Calculated properties

With revTPSS, we obtain for Cs2NaFeCl6 double perovskite [Fm-3m] a magnetization M of 0.50 μ_B/atom.
Calculations on MnIrRhSn [Pmmm, #47] (in the unit cell of MnCoIrSn) with DFT-r2SCAN (remark: doubtful: it relaxed to a cell whose proportions differ from the given one's by over 8%) yield a magnetization M of 1.21 μ_B/atom.
With DFT (LDA), we obtain for L12 Fe3Ga [Pm-3m, #221] a magnetization M of 1.70 μ_B/atom.
Calculations on MnPt8 [I4/mmm, #139] (sheared by +2.25% between the [100] and [001] axes) with DFT-PBEsol yield a magnetization M of 0.50 μ_B/atom.
Calculations on FeSi2 [I4/mcm, #140] with OFR2 (remark: not the ground state) yield a magnetization M of 0.33 μ_B/atom.
With DFT (LDA), we obtain for L12 CrPd3 [Pm-3m, #221] (remark: not the ground state) a magnetization M of 0.63 μ_B/atom.
With PBEsol+SOC, we obtain for Pb2Fe2OS2F2 [I4/mmm, #139] ((001) biaxial strain, ε = -3%) a magnetization M of 0.81 μ_B/atom.
Calculations on NiO [R-3m] (-0.75% uniaxial strain along [11-20]) with DFT-r2SCAN yield a magnetization M of 0.00 μ_B/atom.
Calculations on L10 IrMn [P4/mmm, #123] (sheared by +3.6% between the [110] and [001] axes) with DFT (LDA) yield a magnetization M of 0.00 μ_B/atom.
Calculations on Hf2VC [P63/mmc] with DFT-r2SCAN yield a magnetization M of 0.40 μ_B/atom.
With DFT-PBEsol, we obtain for Fe2Al3 [P-3m1, #164] (remark: not the ground state) a magnetization M of 0.67 μ_B/atom.
Calculations on orthorhombic CuGeO3 [Pmma, #51] with PBEsol+SOC (remark: not the ground state) yield a magnetization M of 0.20 μ_B/atom.
Calculations on Hf4CoMg [P4/mmm] with DFT-r2SCAN yield a magnetization M of 0.11 μ_B/atom.
With r2SCAN+rVV10, we obtain for VAuAl [P6_3/mmc, #194] (remark: not the ground state) a magnetization M of 0.88 μ_B/atom.
Calculations on ScMnFe4 [F-43m, #216] with GAM yield a magnetization M of 2.22 μ_B/atom.
With OFR2, we obtain for SrMoF6 [C2/m, #12] a magnetization M of 0.25 μ_B/atom.
Calculations on ZrTiMn4 [F-43m] with DFT-PBEsol yield a magnetization M of 0.40 μ_B/atom.
Calculations on Ni2SiO4 [Fd-3m] with DFT (LDA) yield a magnetization M of 0.57 μ_B/atom.
With M05-2X, we obtain for LiFeO3 [R-3, #148] a magnetization M of 0.00 μ_B/atom.
Calculations on Hf2VS3Se3 [P3m1, #156] with HISS yield a magnetization M of 0.11 μ_B/atom.
Calculations on MgV2Cl6 [C2/m, #12] with PBEsol+SOC (remark: not the ground state) yield a magnetization M of 0.67 μ_B/atom.
Calculations on VFe3 [Pm-3m, #221] (uniaxial ε_[111] = +1%, ε⊥ = 0) with DFT-PBEsol (remark: doubtful) yield a magnetization M of 0.68 μ_B/atom.
With DFT (LDA), we obtain for VFeSb [P63/mmc] (remark: doubtful) a magnetization M of 0.00 μ_B/atom.
Calculations on NbFePt2 [P4/mmm, #123] with r2SCAN+rVV10 yield a magnetization M of 0.36 μ_B/atom.